First-principles data

[hybrid DFT (HSE06)] ordered Hf0.5Zr0.5O2 in Pc, F at the O position, polar orthorhombic phase, Hf and Zr in alternate (001) planes, charge 0, spin 1/2, on the O site with 1 Hf and 2 Zr at a mean 2.11 Å, about C1 symmetry, nucleus: Zr with 7 O at 2.07 to 2.22 Å, 3.33 Å from the atom with the most spin (remark: hardly checked against measurements for such a metal; the orbital term is left out, and may be large; the isotropic part lacks core polarization): axial ⁹¹Zr hyperfine coupling b (A∥ = a + 2b) = -3.03 MHz
[DD-PBE0 on HSE06 geometries] monoclinic zirconia in P21/c, interstitial O, charge +1, spin 1/2, about C1 symmetry, nucleus: Zr with 8 O at 2.10 to 2.30 Å, 2.19 Å from the atom with the most spin (remark: this charge is never the stable one; the isotropic part lacks core polarization): axial ⁹¹Zr hyperfine coupling b (A∥ = a + 2b) = -0.26 MHz
[PBEsol on HSE06 geometries] α-quartz silica in P3221, complex of an O-site vacancy and Zr at the Si position, charge +1, spin 1/2, about C1 symmetry, nucleus: Zr with 3 O at 1.89 Å, part of the defect, 3.03 Å from the atom with the most spin (remark: this charge is never the stable one; the isotropic part lacks core polarization): axial ⁹¹Zr hyperfine coupling b (A∥ = a + 2b) = -24.3 MHz
[hybrid DFT (HSE06)] sapphire (alumina), Zr at the Al position, charge -1, spin 1, about C3 symmetry, nucleus: Zr with 6 O at 2.12 to 2.23 Å, part of the defect and with the most spin (remark: hardly checked against measurements for such a metal; the orbital term is left out, and may be large; the isotropic part lacks core polarization): axial ⁹¹Zr hyperfine coupling b (A∥ = a + 2b) = 8.92 MHz
[PBEsol on HSE06 geometries] zircon (ZrSiO4), Si-site vacancy, charge -1, spin 1/2, about C1 symmetry, nucleus: Zr with 8 O at 1.98 to 2.39 Å, 3.21 Å from the atom with the most spin (remark: the state is in doubt; the isotropic part lacks core polarization): axial ⁹¹Zr hyperfine coupling b (A∥ = a + 2b) = 0.13 MHz